DFT results

formula; case; method; remark; per-cell gain in infrared absorption intensity, given as that of one equally tall line [km/mol]
clean Si(111)-2×2 with adatoms; gain peak (mostly the antisymmetric Si-H stretch of SiH3 bonded to Si) in the infrared difference spectrum (after less before, reacting groups only, field normal to the surface, 20 cm-1 line width) of the step Si2H6(g) → Si2H5* + H* (at an adatom and the nearest rest atom (bare Si and bare Si)), 1.5 nm² cell; r2SCAN+rVV10; "not checked against measurements; this method's intensities are noisy on Si and Ge, and weak ones by twofold or more; the product may have lower forms"; 61
Ge(100)-(2×1), with one OH and one H on each dimer, and every OH on the same side of the row; "gain peak (mostly the antisymmetric C-H stretch of CH3 bonded to N; the 2nd highest in wavenumber of 3 such) in the infrared difference spectrum (after less before, reacting groups only, field normal to the surface, 20 cm-1 line width) of the step O-H* + Hf(NMe2)4 → O-Hf(NMe2)3* + HNMe2, 1.3 nm² cell"; r2SCAN+rVV10; "not checked against measurements; this method's intensities are noisy on Si and Ge, and weak ones by twofold or more; the product may have lower forms"; 29
amorphous SiO2 with 4.1 OH/nm²; gain peak (mostly the bend of OH bonded to Si) in the infrared difference spectrum (after less before, reacting groups only, field normal to the surface, 20 cm-1 line width) of the step O-H* + SiMe3(NMe2) → O-SiMe2(NMe2)* + CH4, 1.5 nm² cell; r2SCAN+rVV10; "not checked against measurements; one small patch, and a learned potential made the glass; noisy force constants; the product may have lower forms"; 17
β-Si3N4(0001) surface terminated with 6.0 NH2 and 6.0 NH per nm²; gain peak (mostly the C-H stretch of CH3 bonded to O) in the infrared difference spectrum (after less before, reacting groups only, field normal to the surface, 20 cm-1 line width) of the step N-H* + Hf(OMe)4 → N-Hf(OMe)3* + MeOH, 1.5 nm² cell; r2SCAN+rVV10; "not checked against measurements; the product may have lower forms"; 88
hydroxyl-terminated monoclinic HfO2(-111) with 2.3 terminal and 2.3 bridged OH per nm²; "gain peak (mostly the bend of OH bonded to two Hf and Mo; the lower in wavenumber of 2 such) in the infrared difference spectrum (after less before, reacting groups only, field normal to the surface, 20 cm-1 line width) of the step Mo(CO)6 → Mo(CO)5* + CO, 1.3 nm² cell"; r2SCAN+rVV10; "not checked against measurements; the product may have lower forms"; 2.2
bare (0001)-oriented Ru; gain peak (mostly the C-N stretch of NH bonded to C and Ru) in the infrared difference spectrum (after less before, reacting groups only, field normal to the surface, 20 cm-1 line width) of the step aniline → NHPh* + H* (aniline dissociates at a bond to H), 1.0 nm² cell; r2SCAN+rVV10; "not checked against measurements; the product may have lower forms"; 1.4
surface-hydroxylated α-Al2O3(0001) with bridge-bonded OH at an areal density of 15.3 nm⁻²; gain peak (mostly the O-H stretch of OH bonded to two Al) in the infrared difference spectrum (after less before, reacting groups only, field normal to the surface, 20 cm-1 line width) of the step O-H* + Hf(MeCp)2Me(OMe) → O-Hf(MeCp)2(OMe)* + CH4, 1.4 nm² cell; r2SCAN+rVV10; "not checked against measurements; the product may have lower forms"; 18
clean AlAs(110); "gain peak (mostly the antisymmetric C-H stretch of CH3 bonded to C; the 3rd highest in wavenumber of 3 such) in the infrared difference spectrum (after less before, reacting groups only, field normal to the surface, 20 cm-1 line width) of the step AsH2C(CH3)3(g) → AsHC(CH3)3* + H* (at two bonded surface atoms (bare Al and bare As)), 1.4 nm² cell"; r2SCAN+rVV10; "not checked against measurements; the product may have lower forms"; 27
fully OH-covered Si-face 4H-SiC(0001) surface (one OH on each surface Si); gain peak (mostly the O-H stretch of weakly hydrogen-bonded OH bonded to Si) in the infrared difference spectrum (after less before, reacting groups only, field normal to the surface, 20 cm-1 line width) of the step O-H* + SiMe3(NMe2) → O-SiMe3* + HNMe2, 1.0 nm² cell; r2SCAN+rVV10; "not checked against measurements; an idealized termination; the product may have lower forms"; 19